First-principles data

(100) 180° domain wall in tetragonal PbTiO3, in-plane strain η1 = η2 = -1% (Voigt), polar axis along 3
functional: HSE06 on r2SCAN+rVV10 geometries
remark: not checked against measurements
calculated band gap (of a single domain, on the supercell's k-mesh): 3.0 eV
calculated band gap (with the walls, on the supercell's k-mesh): 2.9 eV
valence band edge relative to a single domain's: -0.05 eV
conduction band edge relative to a single domain's: -0.07 eV

monoclinic Hf0.5Zr0.5O2, space group P21/c, doped with gallium (18.8% of cation sites) and containing 4.69% compensating oxygen vacancies, zero external stress, random alloy modelled by one Hf13Zr13Ga6O61 SQS
functional: HSE06
remark: not checked against measurements
calculated band gap (counting any defect levels): 5.5 eV

brookite-type TiO2 with 1 Be on the Ti sublattice and 1 vacancy on the O sublattice per 16 formula units, energetically preferred among sampled configurations, mechanically free, P1 structure
functional: HSE06 on r2SCAN+rVV10 geometries
remark: not checked against measurements; the brookite cell is partly reconstructed; the brookite cell's phonons weren't tested
calculated band gap: 4.0 eV

perovskite-type SrTiO3 in which cadmium replaces 1 of the strontium atoms in 8 formula units, C2, fully optimized at zero pressure
functional: HSE06 on r2SCAN+rVV10 geometries
remark: not checked against measurements
calculated band gap: 3.6 eV